First-principles data

When Au substituting for Pd (site 3 of 3) in Sr2Pd4Sn3As (space group P-4m2) (1 in 16) is calculated with r2SCAN, the electronic density of states near the Fermi level (within about 0.4 eV) is 0.450 states/eV per atom.
When Ba3Fe2AlO9 (space group P-3m1) is calculated with r2SCAN+rVV10, the electronic density of states near the Fermi level (within about 0.4 eV) is 0.246 states/eV per atom, the spin polarization near E_F is 30.69 % and the largest local magnetic moment (spin contribution) is 3.054 Bohr magnetons.